Task: estimate the OFR2 result for neutral Mg(Zn) in intermetallic Mg4LaZn (No. 51) (24-atom cell, from the pure elements) (remark: doubtful: it includes the strain energy of another functional's geometry).
Answer: defect formation energy 0.72 eV

Task: estimate the vdW-DF result for a 2D form of scandium tantalum sulfide ScTaS4 (No. 10) (3 layers).
Answer: cleavage energy 0.35 J/m2

Task: estimate the hybrid DFT (HSE06) result for the (101) surface of YbPb (P4/mmm) (11.0 Å film).
Answer: calculated band gap 0.00 eV

Q: What does OFR2 give for intermetallic Ir4MgZnAl2 (No. 139)?
A: The energy of formation is -0.65 eV/atom.

Task: estimate the DFT (PBEsol) result for intermetallic Ir3Rh15Al17Ga (No. 8).
Answer: density of states within about 0.4 eV of the Fermi level 0.349 states/eV per atom

Task: estimate the DFT-LDA result for neutral V(Al) (site 3 of 4) in Al (No. 157) (54-atom cell).
Answer: density of states within about 0.4 eV of the Fermi level 0.450 states/eV per atom

Q: What does hybrid DFT (HSE06) give for the (001) face of holmium vanadium oxide HoVO4 (No. 88) (5.5 Å film)?
A: The ionization energy is 8.46 eV.

Task: estimate the r2SCAN+D3(BJ) result for Bi(Se) (next to 3 Pd) in a sheet of palladium tin selenide PdSnSe3 (1 in 12) (remark: doubtful: the average over energy may be far from the value at the Fermi level itself, and can even change the other way).
Answer: density of states within about 0.4 eV of the Fermi level 0.312 states/eV per atom

Q: What does PBEsol+DMFT give for Ag(Mn) in manganese zinc tungsten oxide MnZn2WO6 (No. 146) (1 in 4) (remark: not the ground state)?
A: The largest lasting moment of a d shell in the paramagnet is 4.762 μB and the largest instantaneous moment of a d shell is 4.787 μB.

Q: What does hybrid DFT (HSE06) give for intermetallic Ir2Ni (No. 62)?
A: The calculated band gap is 0.00 eV.

Task: estimate the hybrid DFT (HSE06) result for the (100) face of N2OZr2 (No. 139) (12.0 Å film).
Answer: surface energy 1.10 J/m2

Q: What does DFT (PBEsol) give for Sr2Pt2Sn (C2/c)?
A: The volume is 24.4 Å³/atom.

Task: estimate the BEEF-vdW result for the (110) face of intermetallic Hf2RuRh (No. 225) (4.6 Å film) (remark: doubtful: it includes the strain energy of another functional's geometry).
Answer: surface energy 1.83 J/m2

Task: estimate the hybrid DFT (HSE06) result for Hf substituting for Zr in ZrS (I41md) (1 in 18).
Answer: substitution energy 0.38 eV

Q: What does r2SCAN+rVV10 give for Sn substituting for Pb (next to 5 S and 1 Se) in Pb4S3Se (Cmmm) (1 in 16)?
A: The substitution energy is 0.54 eV.

Task: estimate the DFT (PBEsol) result for Ta7Mo (R-3m).
Answer: lowest optical phonon at the zone centre (negative if imaginary) 77.80 cm⁻¹

Q: What does MACE-MPA-0 (machine-learned potential) give for the (10-10) face of intermetallic Sr6Pt2Pd (No. 162) (12.7 Å film)?
A: The surface energy is 0.53 J/m2.

Task: estimate the HISS+SOC result for the (11-20) face of hafnium zirconium boride HfZrB4 (No. 191) (6.3 Å film).
Answer: density of states within about 0.2 eV of the Fermi level 0.279 states/eV per atom

Q: What does r2SCAN+D3(BJ) give for a neutral Hf vacancy (next to 3 S) in Hf3S3Se2Te (P3m1) (36-atom cell)?
A: The density of states within about 0.4 eV of the Fermi level is 0.112 states/eV per atom.

Q: What does HISS give for intermetallic Ag2Cu (No. 129)?
A: The calculated band gap is 0.00 eV.

Q: What does DFT (PBEsol) give for the (001) face of tantalum rhodium phosphide TaRhP (No. 62) (10.7 Å film)?
A: The surface energy is 2.45 J/m2.

Q: What does HISS give for intermetallic TaMo2 (No. 123)?
A: The density of states within about 0.2 eV of the Fermi level is 0.382 states/eV per atom.

Task: estimate the MACE-MPA-0+D3(BJ) (machine-learned potential) result for LiTiRhPb (F-43m).
Answer: volume 15.6 Å³/atom

Q: What does MACE-MPA-0 (machine-learned potential) give for HfVO4 (Pmmm)?
A: The bulk modulus is 205 GPa.